{"formula": "NbO₈TiV₂", "sg": "C2/m, no. 12", "xc": "r²SCAN", "density of states within about 0.4 eV of the Fermi energy [states/eV per atom]": 0.355, "spin polarization ratio near the Fermi energy [%]": 98.65, "maximum spin magnetic moment on a single atom [μ_B]": 1.422}
{"formula": "As₆Ta₅", "sg": "P6₃/mcm, no. 193", "xc": "PBE", "density of states within about 0.4 eV of the Fermi energy [states/eV per atom]": 0.496}
{"formula": "Ni₃Pt", "sg": "R3̄m, no. 166", "case": "ferromagnetically ordered", "xc": "r²SCAN", "density of states within about 0.4 eV of the Fermi energy [states/eV per atom]": 1.062, "spin polarization ratio near the Fermi energy [%]": -70.59, "maximum spin magnetic moment on a single atom [μ_B]": 0.898}
{"formula": "CCr₂Mo₂N₃", "sg": "P3̄m1, no. 164", "xc": "PBEsol", "density of states within about 0.4 eV of the Fermi energy [states/eV per atom]": 0.519, "total energy with respect to the P3m1-ordered phase [meV/atom]": -0.077}
{"formula": "Nb₃S₈W", "sg": "P6̄m2, no. 187", "case": "+2% biaxial strain parallel to (0001), zero out-of-plane strain", "xc": "GFN1-xTB (tight binding)", "density of states within about 0.4 eV of the Fermi energy [states/eV per atom]": 0.731, "strain energy [meV/atom]": 7.167, "direction-averaged in-plane stress σ_ip (positive for tension) [GPa]": 3.096}
{"formula": "CSi₄Sn", "sg": "Cm, no. 8", "case": "under biaxial strain of -1.5% in the (010) plane", "xc": "PBE", "remark": "doubtful", "density of states within about 0.4 eV of the Fermi energy [states/eV per atom]": 0.109}
{"formula": "CoMo", "sg": "R3̄m, no. 166", "case": "under biaxial strain of +0.75% in the (0001) plane", "xc": "PBE", "density of states within about 0.4 eV of the Fermi energy [states/eV per atom]": 1.145, "maximum spin magnetic moment on a single atom [μ_B]": 1.000, "strain energy [meV/atom]": 2.510, "direction-averaged in-plane stress σ_ip (positive for tension) [GPa]": 3.662}
{"formula": "N₆NbTa₂V₃", "sg": "P6̄, no. 174", "xc": "r²SCAN", "remark": "doubtful: the average over energy may be far from the value at the Fermi level itself, and can even change the other way", "density of states within about 0.4 eV of the Fermi energy [states/eV per atom]": 0.218}
{"formula": "Ti3W2Si3", "sg": "P63/mcm", "xc": "PBEsol", "density of states within about 0.4 eV of the Fermi energy [states/eV per atom]": 0.676}
{"formula": "NbMo2ReS8", "sg": "P3m1", "case": "+3% biaxial strain in the (0001) plane", "xc": "LDA", "density of states within about 0.4 eV of the Fermi energy [states/eV per atom]": 0.391}
{"formula": "CGeSiSn", "sg": "P3m1, no. 156", "xc": "PBEsol", "density of states within about 0.4 eV of the Fermi energy [states/eV per atom]": 0.203}
{"formula": "Cd₃Mn₃O₈", "sg": "C2/m, no. 12", "xc": "PBEsol", "remark": "doubtful", "density of states within about 0.4 eV of the Fermi energy [states/eV per atom]": 0.268, "spin polarization ratio near the Fermi energy [%]": -16.72}
{"formula": "W2MoReTe8", "sg": "Pm", "case": "at 4 GPa", "xc": "LDA", "density of states within about 0.4 eV of the Fermi energy [states/eV per atom]": 0.409}
{"formula": "BaMoP2O8", "sg": "C2/m", "case": "+1.6% biaxial strain in the (001) plane", "xc": "PBE", "remark": "doubtful", "density of states within about 0.4 eV of the Fermi energy [states/eV per atom]": 0.226, "spin polarization ratio near the Fermi energy [%]": 99.59}
{"formula": "SiTiV", "sg": "R3m, no. 160", "case": "at 6 gigapascals", "xc": "PBEsol", "density of states within about 0.4 eV of the Fermi energy [states/eV per atom]": 0.915}
{"formula": "AlB2As3", "sg": "P-3m1", "case": "at 4.5 GPa", "xc": "r²SCAN+rVV10", "density of states within about 0.4 eV of the Fermi energy [states/eV per atom]": 0.315}
{"formula": "VSn3S4Se4", "sg": "P-3m1", "xc": "LDA", "density of states within about 0.4 eV of the Fermi energy [states/eV per atom]": 0.271, "spin polarization ratio near the Fermi energy [%]": 63.20, "maximum spin magnetic moment on a single atom [μ_B]": 1.396}
{"formula": "ordered Hf₀.₅Zr₀.₅NbO₄", "sg": "I4̄, no. 82", "xc": "PBEsol", "remark": "doubtful", "density of states within about 0.4 eV of the Fermi energy [states/eV per atom]": 0.615}
{"formula": "Hg₃InNa₈Pb₄", "sg": "P6̄m2, no. 187", "case": "under biaxial strain of +1.5% in the (0001) plane", "xc": "r²SCAN", "density of states within about 0.4 eV of the Fermi energy [states/eV per atom]": 0.273}
{"formula": "ordered W₀.₅Mo₀.₅S₂", "sg": "Pm, no. 6", "case": "under biaxial strain of +2.4% in the (001) plane", "xc": "GFN1-xTB (tight binding)", "density of states within about 0.4 eV of the Fermi energy [states/eV per atom]": 0.350}
{"formula": "Sr3ZrRuO7", "sg": "I4mm", "xc": "r²SCAN", "density of states within about 0.4 eV of the Fermi energy [states/eV per atom]": 0.179, "spin polarization ratio near the Fermi energy [%]": -84.69, "maximum spin magnetic moment on a single atom [μ_B]": 1.224}
{"formula": "CoNi3Si2", "sg": "Pmc21", "case": "+3% shear strain between [100] and [010]", "xc": "PBEsol", "density of states within about 0.4 eV of the Fermi energy [states/eV per atom]": 0.529, "strain energy [meV/atom]": 2.716, "shearing stress (τ) [GPa]": 2.721}
{"formula": "GeO₈Si₂W", "sg": "P3, no. 143", "xc": "PBE", "remark": "doubtful", "density of states within about 0.4 eV of the Fermi energy [states/eV per atom]": 0.465}
{"formula": "AuGaSeTe", "sg": "P3m1, no. 156", "xc": "PBEsol+D3", "density of states within about 0.4 eV of the Fermi energy [states/eV per atom]": 0.453}
{"formula": "Co₂O₃Zn", "sg": "C2/m, no. 12", "case": "ferromagnetically ordered", "xc": "WC", "density of states within about 0.4 eV of the Fermi energy [states/eV per atom]": 0.658, "spin polarization ratio near the Fermi energy [%]": -79.65, "maximum spin magnetic moment on a single atom [μ_B]": 2.537}
{"formula": "HfN₃Ti₂", "sg": "C2/m, no. 12", "case": "C2/m configuration", "xc": "RPBE", "density of states within about 0.4 eV of the Fermi energy [states/eV per atom]": 0.430, "total energy with respect to the Immm-ordered phase [meV/atom]": 1.140}
{"formula": "NbWMo2S8", "sg": "P3m1", "case": "+2% biaxial strain in the (0001) plane", "xc": "GFN1-xTB (tight binding)", "density of states within about 0.4 eV of the Fermi energy [states/eV per atom]": 0.246, "strain energy [meV/atom]": 8.119, "direction-averaged in-plane stress σ_ip (positive for tension) [GPa]": 3.565}
{"formula": "ordered HfMo₀.₅W₀.₅Fe₄", "sg": "P3m1, no. 156", "xc": "PBEsol", "remark": "doubtful", "density of states within about 0.4 eV of the Fermi energy [states/eV per atom]": 1.268, "spin polarization ratio near the Fermi energy [%]": 2.43, "maximum spin magnetic moment on a single atom [μ_B]": 1.144}
{"formula": "Ge₂Sb₂SnTe₆", "sg": "R3m, no. 160", "xc": "r²SCAN", "density of states within about 0.4 eV of the Fermi energy [states/eV per atom]": 0.182}
{"formula": "C₂Hf₃N₆Nb₅", "sg": "Amm2, no. 38", "case": "under biaxial strain of +1% in the (001) plane", "xc": "optB88-vdW", "density of states within about 0.4 eV of the Fermi energy [states/eV per atom]": 0.343}
{"formula": "ordered NbS₀.₇₅SeTe₀.₂₅", "sg": "P3m1, no. 156", "case": "with the lattice vectors of Mo₄S₃Se₄Te", "xc": "rev-vdW-DF2", "remark": "doubtful", "density of states within about 0.4 eV of the Fermi energy [states/eV per atom]": 0.791}
{"formula": "MnRh2NiAl4", "sg": "Cmmm", "xc": "PW91", "density of states within about 0.4 eV of the Fermi energy [states/eV per atom]": 0.455, "spin polarization ratio near the Fermi energy [%]": -26.43, "maximum spin magnetic moment on a single atom [μ_B]": 1.091}